{"compound": "NNb2", "space_group": "No. 162", "system": "Pd substitutional on N, lowest-energy inequivalent site", "method": "RPBE on r²SCAN geometries", "remark": "not checked against measurements", "heat of solution of palladium (references: bulk Pd, N2) [eV]": 6.46}
{"compound": "Nb4N3", "space_group": "I4/mmm", "system": "Au on Nb's site, the lowest of the inequivalent sites", "method": "optB86b-vdW on r²SCAN geometries", "remark": "not checked against measurements", "solution energy of Au relative to bulk Au and bulk Nb [eV]": 3.72}
{"compound": "interstitial Ir in a-SiCN:H with 21 at.% H", "system": "q = -1 e, Fermi level in mid-gap, arithmetic mean over the global-minimum sites of the cells", "method": "r²SCAN", "remark": "not checked against measurements; the glass is a bond-switching model; the guest binds to a flaw of the glass in some cells; the glass settled further in some cells", "insertion energy relative to bulk Ir [eV]": 0.05, "insertion energy relative to an isolated Ir atom [eV]": -7.05}
{"compound": "TiAlN2", "space_group": "I41/amd", "system": "Bi on Al's site, an ordered alloy", "method": "r²SCAN", "remark": "not checked against measurements", "solution energy of Bi relative to bulk Bi and bulk Al [eV]": 9.23}
{"compound": "Zr interstitial in a-Cu50Zr50", "system": "relaxation started from the biggest holes in the network, averaged over sites", "method": "PBEsol on r²SCAN geometries", "remark": "not checked against measurements; a learned potential made the glass", "insertion energy relative to bulk Zr [eV]": 0.64, "solution energy at the saddle point of the lowest-barrier hop, relative to bulk Zr [eV]": 1.87}
{"compound": "an extra In atom in amorphous CaMgSi2O6", "system": "charge 0, mean over cells' lowest sites", "method": "DD-PBE0 on r²SCAN geometries", "remark": "not checked against measurements; a learned potential made the glass", "insertion energy relative to an isolated In atom [eV]": 0.41}
{"compound": "OsAl", "space_group": "Pm-3m", "system": "Cd on Os's site", "method": "PBEsol on r²SCAN geometries", "remark": "not checked against measurements", "solution energy of Cd relative to bulk Cd and bulk Os [eV]": 0.97}
{"compound": "WN", "space_group": "Pm-3m", "system": "Sn on W's site, rich limits set by the pure elements or spontaneous vacancies, ignoring other compounds", "method": "r²SCAN", "remark": "not checked against measurements", "defect formation energy of dissolved Sn, W-rich chemical potentials, bulk Sn reference [eV]": 4.16, "defect formation energy of dissolved Sn, N-rich chemical potentials, bulk Sn reference [eV]": 3.20}